Calculated properties

Q: What does GGA-PBEsol give for Sn-site Sb (Sb_{Sn}) in a sheet of SnSe (sublattice concentration 1/18)?
A: The a-axis length is 4.236 angstrom, the thickness between the outermost atoms is 2.801 angstrom, the mean distance between the dopant and its 5 nearest neighbours is 2.899 angstrom and the change in the in-plane area per atom is 0.177 %.